Relaxed structures from a DFT study of Ga on Al's site next to interstitial H in AlN (P63mc)

They can include metastable forms, forms that only their symmetry keeps from distorting, and reference structures, such as a clean host or a free molecule. Many lattices were held, and may come from another functional. Learned potentials proposed many of the starting structures, and made any amorphous part.

A supercell with the defect (35 Al, 1 Ga, 1 H and 36 N atoms, charge -1), relaxed in r2SCAN:
73
Lattice="-7.7678 -2.6908 -4.9789 7.7678 2.6908 -4.9789 4.6607 -8.0725 4.9789" pbc="T T T"
N 1.473 -0.939 -8.129
N -1.562 -0.895 -8.047
Al -0.019 -1.801 -7.471
H 3.11 -0.001 -6.863
N -1.533 -4.497 -5.582
N 1.555 -4.496 -5.567
N 4.67 -4.493 -5.556
N -3.113 -1.791 -5.578
N -0.016 -1.796 -5.563
N 3.057 -1.856 -5.527
N 4.686 0.968 -5.533
Al 1.559 -6.285 -4.977
Al 4.683 -6.286 -4.951
Al -3.092 -3.595 -5.007
Al 0.008 -3.592 -4.981
Al 3.109 -3.619 -4.963
Al -1.574 -0.901 -4.956
Al 1.538 -0.896 -4.962
Ga 4.65 -0.891 -4.968
Al 6.233 1.81 -4.966
N 7.763 -6.184 -3.15
N -3.026 -3.631 -3.151
N -1.543 -6.297 -3.084
N 1.57 -6.283 -3.077
N 4.704 -6.302 -3.052
N -4.655 -6.227 -3.057
N 0.025 -3.598 -3.085
N 3.121 -3.609 -3.065
N 6.209 -3.577 -3.082
N -1.597 -0.912 -3.063
N 1.536 -0.904 -3.066
N 7.759 -0.903 -3.082
N 4.657 -0.899 -3.012
Al -3.119 -7.157 -2.481
Al 0.009 -7.175 -2.495
Al 3.136 -7.178 -2.479
Al 6.337 -7.246 -2.45
Al -1.531 -4.499 -2.514
Al 1.568 -4.491 -2.479
Al 4.678 -4.508 -2.479
Al 7.771 -4.46 -2.5
Al -4.664 -4.342 -2.46
Al -3.232 -1.858 -2.463
Al -0.036 -1.801 -2.498
Al 3.094 -1.808 -2.487
Al 6.219 -1.8 -2.485
Al 9.338 -1.764 -2.488
Al 4.655 0.907 -2.485
N -1.551 -9.867 -0.607
N 0.007 -7.157 -0.61
N 3.097 -7.176 -0.577
N -1.514 -4.507 -0.615
N 1.565 -4.477 -0.579
N 4.656 -4.476 -0.577
N 7.769 -4.483 -0.592
N 10.889 -4.474 -0.577
N -0.013 -1.803 -0.61
N 3.104 -1.792 -0.6
N 6.177 -7.158 -0.527
Al -0.002 -8.952 -0.024
Al -1.548 -6.283 -0.001
Al 1.553 -6.271 0.008
Al 4.64 -6.268 0.019
Al 7.758 -6.276 0.012
Al 0.007 -3.583 -0.001
Al 3.112 -3.565 0.028
Al 6.217 -3.591 0
Al 1.539 -0.904 -0.026
N 1.559 -6.251 1.907
N 4.638 -6.268 1.916
N 7.761 -6.277 1.909
Al 3.092 -7.188 2.5
Al 6.198 -7.172 2.481

A supercell with the defect (35 Al, 1 Ga, 1 H and 36 N atoms, charge -1), relaxed in HSE06:
73
Lattice="-7.7678 -2.6908 -4.9789 7.7678 2.6908 -4.9789 4.6607 -8.0725 4.9789" pbc="T T T"
N 1.474 -0.938 -8.128
N -1.562 -0.895 -8.047
Al -0.019 -1.801 -7.471
H 3.109 -0.001 -6.847
N -1.534 -4.496 -5.581
N 1.554 -4.497 -5.567
N 4.67 -4.493 -5.556
N -3.112 -1.791 -5.578
N -0.015 -1.796 -5.563
N 3.061 -1.855 -5.525
N 4.688 0.964 -5.532
Al 1.559 -6.285 -4.978
Al 4.683 -6.286 -4.952
Al -3.092 -3.595 -5.007
Al 0.008 -3.591 -4.981
Al 3.108 -3.619 -4.963
Al -1.574 -0.901 -4.956
Al 1.54 -0.895 -4.965
Ga 4.65 -0.891 -4.97
Al 6.234 1.81 -4.966
N -1.543 -6.297 -3.084
N 1.57 -6.283 -3.077
N 4.703 -6.302 -3.052
N -4.656 -6.228 -3.057
N 7.763 -6.186 -3.149
N -3.028 -3.63 -3.149
N 0.025 -3.598 -3.085
N 3.121 -3.609 -3.065
N 6.209 -3.577 -3.082
N -1.596 -0.911 -3.064
N 1.536 -0.904 -3.067
N 7.759 -0.903 -3.082
N 4.657 -0.899 -3.017
Al -3.12 -7.157 -2.481
Al 0.009 -7.175 -2.496
Al 3.136 -7.178 -2.479
Al 6.335 -7.245 -2.451
Al -1.531 -4.499 -2.514
Al 1.568 -4.491 -2.479
Al 4.677 -4.508 -2.479
Al 7.771 -4.46 -2.5
Al -4.664 -4.344 -2.46
Al -3.229 -1.857 -2.463
Al -0.035 -1.8 -2.499
Al 3.095 -1.808 -2.489
Al 6.219 -1.8 -2.486
Al 9.337 -1.764 -2.488
Al 4.655 0.906 -2.486
N -1.551 -9.867 -0.608
N 0.006 -7.158 -0.61
N 3.096 -7.176 -0.577
N -1.517 -4.505 -0.613
N 1.565 -4.477 -0.579
N 4.656 -4.475 -0.577
N 7.769 -4.483 -0.592
N 10.889 -4.473 -0.576
N -0.012 -1.803 -0.609
N 3.104 -1.792 -0.601
N 6.175 -7.157 -0.527
Al -0.002 -8.952 -0.024
Al -1.548 -6.282 -0.002
Al 1.552 -6.271 0.007
Al 4.639 -6.267 0.02
Al 7.759 -6.278 0.009
Al 0.006 -3.584 -0.002
Al 3.111 -3.565 0.028
Al 6.217 -3.591 0
Al 1.54 -0.903 -0.026
N 1.559 -6.252 1.907
N 4.637 -6.268 1.917
N 7.761 -6.278 1.908
Al 3.092 -7.188 2.5
Al 6.198 -7.172 2.479

A supercell with the defect (35 Al, 1 Ga, 1 H and 36 N atoms, charge -1), relaxed in PBEsol:
73
Lattice="-7.7678 -2.6908 -4.9789 7.7678 2.6908 -4.9789 4.6607 -8.0725 4.9789" pbc="T T T"
N 1.475 -0.938 -8.128
N -1.561 -0.894 -8.046
Al -0.018 -1.801 -7.47
H 3.109 0 -6.831
N -1.533 -4.496 -5.583
N 1.555 -4.496 -5.567
N 4.67 -4.494 -5.556
N -3.112 -1.791 -5.58
N -0.015 -1.795 -5.562
N 3.065 -1.856 -5.524
N 4.691 0.962 -5.53
Al 1.559 -6.286 -4.978
Al 4.684 -6.287 -4.952
Al -3.092 -3.594 -5.01
Al 0.008 -3.592 -4.981
Al 3.11 -3.621 -4.961
Al -1.574 -0.901 -4.957
Al 1.541 -0.894 -4.967
Ga 4.65 -0.89 -4.97
Al 6.237 1.81 -4.965
N -3.029 -3.629 -3.151
N -1.544 -6.297 -3.083
N 1.571 -6.283 -3.076
N 4.706 -6.304 -3.05
N -4.655 -6.223 -3.055
N 7.764 -6.186 -3.15
N 0.025 -3.598 -3.084
N 3.121 -3.611 -3.063
N 6.208 -3.578 -3.082
N -1.6 -0.913 -3.062
N 1.535 -0.904 -3.068
N 7.76 -0.903 -3.081
N 4.657 -0.899 -3.02
Al -3.12 -7.157 -2.481
Al 0.01 -7.175 -2.498
Al 3.136 -7.177 -2.478
Al 6.333 -7.244 -2.451
Al -1.532 -4.499 -2.513
Al 1.567 -4.492 -2.478
Al 4.678 -4.509 -2.478
Al 7.771 -4.459 -2.499
Al -4.662 -4.346 -2.46
Al -3.227 -1.857 -2.464
Al -0.036 -1.801 -2.501
Al 3.094 -1.809 -2.493
Al 6.219 -1.8 -2.488
Al 9.338 -1.763 -2.489
Al 4.655 0.906 -2.49
N -1.55 -9.867 -0.609
N 0.006 -7.156 -0.611
N 3.095 -7.176 -0.577
N -1.52 -4.503 -0.612
N 1.565 -4.477 -0.578
N 4.655 -4.475 -0.576
N 7.769 -4.484 -0.592
N 10.89 -4.474 -0.576
N -0.011 -1.802 -0.611
N 3.105 -1.791 -0.603
N 6.173 -7.156 -0.527
Al -0.002 -8.952 -0.027
Al -1.549 -6.282 -0.002
Al 1.551 -6.271 0.008
Al 4.636 -6.266 0.021
Al 7.758 -6.28 0.007
Al 0.005 -3.582 -0.002
Al 3.111 -3.563 0.027
Al 6.217 -3.591 0
Al 1.541 -0.903 -0.029
N 1.56 -6.251 1.908
N 4.635 -6.267 1.918
N 7.76 -6.278 1.906
Al 3.091 -7.189 2.5
Al 6.197 -7.172 2.477

A supercell with the defect (35 Al, 1 Ga, 1 H and 36 N atoms, charge -1), relaxed in RPBE:
73
Lattice="-7.7678 -2.6908 -4.9789 7.7678 2.6908 -4.9789 4.6607 -8.0725 4.9789" pbc="T T T"
N 1.473 -0.938 -8.129
N -1.561 -0.894 -8.046
Al -0.019 -1.801 -7.47
H 3.109 -0.001 -6.839
N -1.532 -4.497 -5.581
N 1.554 -4.498 -5.567
N 4.671 -4.494 -5.556
N -3.113 -1.79 -5.578
N -0.017 -1.795 -5.562
N 3.055 -1.862 -5.527
N 4.691 0.973 -5.534
Al 1.559 -6.286 -4.978
Al 4.685 -6.286 -4.951
Al -3.092 -3.594 -5.011
Al 0.008 -3.592 -4.981
Al 3.109 -3.624 -4.961
Al -1.575 -0.9 -4.956
Al 1.538 -0.895 -4.966
Ga 4.649 -0.89 -4.972
Al 6.239 1.812 -4.965
N 7.762 -6.185 -3.15
N -3.027 -3.63 -3.151
N -1.544 -6.298 -3.084
N 1.571 -6.284 -3.076
N -4.655 -6.223 -3.055
N 0.027 -3.598 -3.085
N 3.122 -3.611 -3.063
N 6.208 -3.578 -3.082
N -1.6 -0.913 -3.062
N 1.535 -0.904 -3.067
N 7.76 -0.903 -3.081
N 4.707 -6.304 -3.049
N 4.656 -0.899 -3.01
Al -3.12 -7.157 -2.481
Al 0.01 -7.176 -2.498
Al 3.137 -7.177 -2.479
Al 6.334 -7.245 -2.451
Al -1.53 -4.5 -2.515
Al 1.568 -4.492 -2.478
Al 4.678 -4.509 -2.478
Al 7.771 -4.458 -2.499
Al -4.664 -4.345 -2.461
Al -3.229 -1.856 -2.465
Al -0.037 -1.801 -2.501
Al 3.092 -1.81 -2.491
Al 6.219 -1.8 -2.486
Al 9.339 -1.763 -2.489
Al 4.654 0.907 -2.488
N -1.55 -9.867 -0.609
N 0.007 -7.157 -0.611
N 3.095 -7.176 -0.577
N -1.512 -4.508 -0.615
N 1.567 -4.477 -0.577
N 4.655 -4.475 -0.576
N 7.768 -4.483 -0.592
N 10.891 -4.472 -0.576
N -0.012 -1.803 -0.611
N 3.104 -1.792 -0.601
N 6.172 -7.155 -0.526
Al -0.002 -8.952 -0.027
Al -1.547 -6.284 -0.002
Al 1.552 -6.271 0.008
Al 4.635 -6.265 0.021
Al 7.757 -6.278 0.007
Al 0.008 -3.583 -0.002
Al 3.112 -3.564 0.028
Al 6.217 -3.591 0
Al 1.54 -0.903 -0.029
N 1.56 -6.25 1.908
N 4.635 -6.267 1.918
N 7.76 -6.278 1.907
Al 3.091 -7.189 2.5
Al 6.196 -7.172 2.476
